First-principles data

a substitutional fluorine impurity (F_O) in low-density (4.75 g cm⁻³) amorphous InGaZnO4 (+1 charge state, F as fluoride coordinated to Ga (1.86 Å) and Zn (2.08 Å)) was studied in DFT-r2SCAN (remark: a learned potential made the glass), where its largest harmonic vibrational wavenumber with only the defect atoms free to move equals 457 cm-1 and its Bader charge of that F equals -0.78 e.
The reaction Hf(hfac)3* + Cl* + Hhfac(g) → Hf(hfac)4* + HCl(g) at a top Hf atom (originally bonded to 4 O and 3 Cl) on chlorinated m-HfO2(-111), Cl areal density 9.2 × 10¹⁴ cm⁻² (1.31 nm^2 surface supercell) was studied in HSE06-D3(BJ)//r2SCAN+rVV10 (remark: not checked against measurements; a state may be metastable; crowded by its periodic images; includes the strain of a crowded layer; may include a rearrangement of the surface), where its energy of reaction for ligand uptake equals 0.20 eV.
Within rev-vdW-DF2//r2SCAN+rVV10, tBuCOOH adsorbed on amorphous SiO2 with 4.1 Si-CH3 per nm² (coverage 0.69 per nm², intact) (remark: not checked against measurements; one small patch, and a learned potential made the glass; at best metastable, as a reacted form is lower in r2SCAN+rVV10) is found to have an adsorption energy E_ads (negative = exothermic) of -0.55 eV.
Within r2SCAN+rVV10//rev-vdW-DF2, the splitting of surface-bound N2H4 into 2 surface-bound NH2 fragments on the (0001) face of ruthenium already carrying 5.9 NH per square nanometer (cell cross-section 1.02 nm^2) (remark: the same calculation in rev-vdW-DF2 missed its lab check on clean surfaces' barriers; any barrier to entering the layer is left out) is found to have an apparent activation barrier, referenced to the gas-phase reactant of -1.00 eV.